First-principles data

Compound, System, Functional, Remark, E_vac − E_VBM(bulk) averaged over both surfaces [eV]
a free-standing (110) film of 6 cation layers cut from tetragonal (P42/nmc) HfO2, "indexed on a 3.6 × 3.6 × 5.2 Å cell, with 2 × (O added as a peroxide) on each face per 26 Å² cell", r2SCAN+rVV10, the same calculation in HSE06 missed its lab check; the k-mesh can miss a band edge, 8.49